Within PBE, tetragonal Ca₂TiRuO₆ in P4/mmm (keeping the Sr₂TiRuO₆ lattice) is found to have an average DOS within approximately ±0.2 eV of the Fermi level of 0.359 states/eV per atom and a spin polarization near the Fermi level of 24.79 %.

hexagonal Mg₆GaSb in P6̄m2 (keeping the In₆GaSb lattice) was studied in r2SCAN+SOC, where its average DOS within approximately ±0.2 eV of the Fermi level equals 0.415 states/eV per atom.

Within r2SCAN, Pt in Fm-3m is found to have an average DOS within approximately ±0.2 eV of the Fermi level of 1.749 states/eV per atom and a mean Fermi speed of 4.360 10⁵ m/s.

Within r2SCAN, delta-TiN (uniaxial strain ∥ [001]: +3%, transverse dimensions constant) is found to have an average DOS within approximately ±0.2 eV of the Fermi level of 0.404 states/eV per atom and a mean Fermi speed of 7.380 10⁵ m/s.

trigonal VSiC₂ in P3m1 (keeping the WSiC₂ lattice) was studied in r2SCAN, where its average DOS within approximately ±0.2 eV of the Fermi level equals 0.279 states/eV per atom.

Within PBEsol, HfTaMoSi6 in P2 is found to have an average DOS within approximately ±0.2 eV of the Fermi level of 0.287 states/eV per atom.

Within LDA+U, tetragonal Bi₂RuCoO₆ in P4/mmm is found to have an average DOS within approximately ±0.2 eV of the Fermi level of 0.554 states/eV per atom, a spin polarization near the Fermi level of -45.22 % and a largest on-site spin moment of 2.866 μ_B.

A sheet of TiSSe was studied in PBE (remark: doubtful), where its average DOS within approximately ±0.2 eV of the Fermi level equals 0.174 states/eV per atom.

Within LAK, orthorhombic TaMo in Cmmm (under +3.6% shear between [100] and [010]) is found to have an average DOS within approximately ±0.2 eV of the Fermi level of 0.741 states/eV per atom, a mean Fermi speed of 6.276 10⁵ m/s, a strain energy of 2.118 meV/atom and a τ_shear of 1.215 GPa.

monoclinic Hf₂Zr₂Si₃Ge in Pm (-1.2% isotropic strain within the (001) plane) was studied in SCAN, where its average DOS within approximately ±0.2 eV of the Fermi level equals 0.246 states/eV per atom.

GaCCl in P-3m1 was studied in LDA (remark: doubtful), where its average DOS within approximately ±0.2 eV of the Fermi level equals 0.119 states/eV per atom.

SnHgSeTe in Pmm2 was studied in PBE+D3(BJ), where its average DOS within approximately ±0.2 eV of the Fermi level equals 0.231 states/eV per atom and its mean Fermi speed equals 6.880 10⁵ m/s.

Within r2SCAN, orthorhombic CoPt₂Al₂ in Imm2 (keeping the CoNi₂Al₂ lattice) is found to have an average DOS within approximately ±0.2 eV of the Fermi level of 0.497 states/eV per atom.

Cu3Au-type MnNi₃ was studied in SCAN, where its average DOS within approximately ±0.2 eV of the Fermi level equals 0.463 states/eV per atom, its mean Fermi speed equals 4.842 10⁵ m/s, its spin polarization near the Fermi level equals -25.26 % and its largest on-site spin moment equals 3.648 μ_B. Experimentally, it has an ordered moment of 3.18 μB (Cu3Au type, ordered, for Mn, 298 K, neutron diffraction).

corundum-type V₂O₃ in R3̄c (uniaxially strained by -2% along [11̄00]) was studied in PBE, where its average DOS within approximately ±0.2 eV of the Fermi level equals 0.913 states/eV per atom, its largest on-site spin moment equals 1.042 μ_B, its strain energy equals 2.282 meV/atom and its uniaxial normal stress (compression negative) equals -3.703 GPa. In the lab, unstrained V2O3 (R-3c) shows an ordered moment of 1.2 μB (for V).

trigonal Al₂NP in P3m1 was studied in PBE+D3(BJ), where its average DOS within approximately ±0.2 eV of the Fermi level equals 0.260 states/eV per atom.

orthorhombic Sr₂CuO₃ in Immm (uniaxial strain ∥ [010]: +1.5%, transverse dimensions constant) was studied in r2SCAN, where its average DOS within approximately ±0.2 eV of the Fermi level equals 0.116 states/eV per atom, its strain energy equals 1.867 meV/atom and its uniaxial normal stress (compression negative) equals 2.982 GPa.

Within rSCAN, rhombohedral RuNiAl₄ in R3̄m is found to have an average DOS within approximately ±0.2 eV of the Fermi level of 0.524 states/eV per atom.

monoclinic NiAl₅ in C2/m was studied in PBE, where its average DOS within approximately ±0.2 eV of the Fermi level equals 0.385 states/eV per atom.

orthorhombic Ba₂AuSbS₄ in Pmmm (pressure: 1.5 GPa) was studied in PBE, where its average DOS within approximately ±0.2 eV of the Fermi level equals 0.313 states/eV per atom.

Within PBEsol, tetragonal BaFe₂HfO₆ in P4/mmm (keeping the BaAl₂HfO₆ lattice) is found to have an average DOS within approximately ±0.2 eV of the Fermi level of 0.515 states/eV per atom, a spin polarization near the Fermi level of -50.41 % and a largest on-site spin moment of 1.816 μ_B.

Within LDA (VWN)+SOC, a sheet of Au₂Te₂S is found to have an average DOS within approximately ±0.2 eV of the Fermi level of 0.596 states/eV per atom.

Within PBEsol, cubic perovskite BaRuO3 in Pm-3m (on the lattice of SrRuO3) is found to have an average DOS within approximately ±0.2 eV of the Fermi level of 0.699 states/eV per atom, a spin polarization near the Fermi level of 2.30 % and a largest on-site spin moment of 0.678 μ_B.

Within PBE, hexagonal CuAl₃ in P6₃/mmc (remark: doubtful) is found to have an average DOS within approximately ±0.2 eV of the Fermi level of 0.389 states/eV per atom.